ordered Hf0.5Zr0.5N (P-6m2), (11-20) surface plane, d_slab = 7.9 Å
functional: PBEsol
mean NN distance: 2.155 Å
film thickness (nucleus to nucleus): 6.273 Å
shortest interatomic distance: 2.065 Å

HgSe (mercury(II) selenide) (P3221), (10-10) surface plane, d_slab = 4.9 Å
functional: PBE
mean NN distance: 2.658 Å
film thickness (nucleus to nucleus): 4.609 Å
shortest interatomic distance: 2.417 Å

InRbBr4 (P21/c), (010) surface plane, d_slab = 3.6 Å
functional: PBEsol
mean NN distance: 2.706 Å
film thickness (nucleus to nucleus): 2.209 Å
shortest interatomic distance: 2.570 Å

Li3PS4 (I-42m), (100) surface, 11.1 Å film
functional: PBEsol
mean NN distance: 2.158 Å
film thickness (nucleus to nucleus): 10.63 Å
shortest interatomic distance: 2.016 Å

BiSb3Se2Te4 (Cm), (010) surface plane, d_slab = 8.4 Å
functional: PBEsol
mean NN distance: 2.738 Å
film thickness (nucleus to nucleus): 10.16 Å
shortest interatomic distance: 2.583 Å

Sb2Se3 (diantimony triselenide) (Pnma), sheet, layer count 2
functional: PBE+D3(BJ)
mean NN distance: 2.676 Å
distance between the outermost atomic planes: 11.23 Å
average layer-to-layer distance: 5.964 Å

rock-salt sodium fluoride (Fm-3m), (001) surface plane, d_slab = 6.9 Å
functional: PBEsol
mean NN distance: 2.309 Å
film thickness (nucleus to nucleus): 4.645 Å
shortest interatomic distance: 2.302 Å

TaMo2 (Cmcm), (001) surface, 6.7 Å film
functional: PBEsol
mean NN distance: 2.685 Å
film thickness (nucleus to nucleus): 4.420 Å
shortest interatomic distance: 2.658 Å

B2 RuTi (Pm-3m), (110) surface plane, d_slab = 10.9 Å
functional: PBE
mean NN distance: 2.617 Å
film thickness (nucleus to nucleus): 8.736 Å
shortest interatomic distance: 2.541 Å

Al2Ga2ZnPt (R3m), (010) surface plane, d_slab = 6.3 Å
functional: PBEsol
mean NN distance: 2.534 Å
film thickness (nucleus to nucleus): 4.455 Å
shortest interatomic distance: 2.477 Å

Re (rhenium) (P63/mmc), (10-11) surface plane, d_slab = 8.7 Å
functional: PBE
mean NN distance: 2.658 Å
film thickness (nucleus to nucleus): 7.121 Å
shortest interatomic distance: 2.603 Å

B27 iron monoboride, (001) surface plane, d_slab = 4.0 Å
functional: PBE
mean NN distance: 1.864 Å
film thickness (nucleus to nucleus): 2.849 Å
shortest interatomic distance: 1.670 Å